DFT results

We ran r²SCAN on Ti2CrPd (space group P4/mmm) and found that its interband imaginary permittivity ε″ at 3 eV is 21 and its interband imaginary permittivity ε″ at 5 eV is 11. We ran r2SCAN+rVV10 on Sr2SnGeTe4 (space group P2/m) and found that its elastic stiffness constant C11 is 72.9 GPa, its elastic stiffness constant C12 is 18.1 GPa, its elastic stiffness constant C13 is 32.3 GPa, its elastic stiffness constant C22 is 72.5 GPa, its elastic stiffness constant C23 is 32.3 GPa and its elastic stiffness constant C33 is 67.8 GPa. We ran r²SCAN on Y3Ni3Sb4 (space group I-43d) and found that its ΔEf is -0.9 eV per atom. We ran r²SCAN on CuNiSe2 (space group P-1) and found that its elastic stiffness constant C44 is 31.6 GPa, its elastic stiffness constant C55 is 34.7 GPa, its elastic stiffness constant C66 is 26.5 GPa, its elastic stiffness constant C14 is 9.5 GPa, its elastic stiffness constant C15 is -2.7 GPa and its elastic stiffness constant C16 is -4.6 GPa. We ran r²SCAN on Hf3Zr3CoAs2 (space group P-62m) and found that its electron occupation of the 5d subshell per hafnium atom is 3.1, its band center ε_5d − EF of occupied Hf states is -1.91 eV, its electron occupation of the 4d subshell per zirconium atom is 3.1, its band center ε_4d − EF of occupied Zr states is -1.89 eV, its electron occupation of the 3d subshell per cobalt atom is 7.8 and its band center ε_3d − EF of occupied Co states is -2.06 eV. We ran r2SCAN+rVV10 on Li3PuCl7 (space group Cm) and found that its magnetization is 0.18 T. When SrLaFe2O6 (space group R32) is calculated with r2SCAN+U, the on-site magnetic moment m_Fe is 3.76 μ_B. We ran r2SCAN+rVV10 on Y8GeTe4S3 (space group R-3m) and found that its closest Y–S contact distance is 2.77 angstrom, its closest Y–Ge contact distance is 2.80 angstrom and its closest Y–Te contact distance is 3.10 angstrom. We ran r²SCAN on Pa2GeAs3 (space group P-4m2) and found that its interband imaginary permittivity ε″ at 3 eV is 15 and its interband imaginary permittivity ε″ at 5 eV is 11. We ran r2SCAN+rVV10 on NiPS3 (space group R-3) and found that its electric field gradient Vzz at Ni is 0.37 ×10²¹ V/m², its asymmetry parameter of the electric field gradient at Ni is 0.51, its Ni quadrupolar coupling magnitude is 1.44 MHz, its highest Ni NQR frequency is 0.751 MHz, its electric field gradient Vzz at P is -1.38 ×10²¹ V/m² and its asymmetry parameter of the electric field gradient at P is 0.01. We ran r²SCAN on RbKAl2Si2 (space group P4mm) and found that its elastic stiffness constant C11 is 70.1 GPa, its elastic stiffness constant C12 is 18.6 GPa, its elastic stiffness constant C13 is 10.3 GPa, its elastic stiffness constant C33 is 18.4 GPa, its elastic stiffness constant C44 is 11.6 GPa and its elastic stiffness constant C66 is 31.8 GPa. We ran r2SCAN+U on Mn2NbV3O12 (space group Pm) and found that its conduction-band density-of-states effective mass is 5.2 m_e, its effective density of states in the conduction band at 300 K is 3e+20 cm⁻³, its energy offset of the next same-spin conduction band is 0.02 eV, its ΔE from CBM to opposite-spin CBM is 0.22 eV, its effective hole mass is 1.5 m_e and its mdh* is 1.3 m_e. When Ta3VCr7Al (space group P3m1) is calculated with r²SCAN, the Al quadrupolar coupling magnitude is 0.845 MHz and the highest Al NQR frequency is 0.253 MHz. When SrBiCuOSe2 (space group P21/m) is calculated with r²SCAN, the energy separation between the two highest valence bands is 0.01 eV. We ran r²SCAN on CoPdSb2 (space group P-3m1) and found that its V/N is 19 Å^3/atom. We ran r²SCAN on Bi5Cu4S10 (space group C2/m) and found that its N(EF) is 0.38 per eV per atom.